Calculated properties

formula & symmetry & theory & c$_{V}$(298 K) [J g⁻¹ K⁻¹] \\
\hline
KZn(BH4)3 & R3 & r²SCAN & 1.25 \\
GePN$_{3}$ & P2$_{1}$ & r²SCAN & 0.504 \\
CaYAuTe3 & P21/m & r²SCAN+rVV10 & 0.206 \\
Sr$_{3}$Te$_{2}$Se & P$\bar{3}$m1 & r²SCAN+rVV10 & 0.245 \\
TiNaRbO$_{3}$ & C2/c & r²SCAN & 0.589 \\
CaPt(BO3)2 & R-3 & r²SCAN & 0.435 \\
ScNbO4 & C2/m & r²SCAN & 0.556 \\
RhCdF$_{6}$ & R$\bar{3}$ & r²SCAN & 0.511 \\
orthorhombic copper magnesium oxide CuMgO2 & Cmme & r²SCAN & 0.658 \\
BeHgS$_{2}$ & I$\bar{4}$2d & r²SCAN & 0.308 \\
RhOF & Pmmn & r²SCAN+rVV10 & 0.406 \\
Pd$_{2}$KO$_{3}$ & R$\bar{3}$m & r²SCAN & 0.396 \\
InY$_{3}$O$_{6}$ & Cmc2$_{1}$ & r²SCAN & 0.421 \\
CdCs$_{3}$Br$_{5}$ & I4/mcm & r²SCAN+rVV10 & 0.243 \\
RbLaS2 & R-3m & r²SCAN+rVV10 & 0.329 \\
K$_{2}$S$_{3}$ & Cmc2$_{1}$ & r²SCAN+rVV10 & 0.662 \\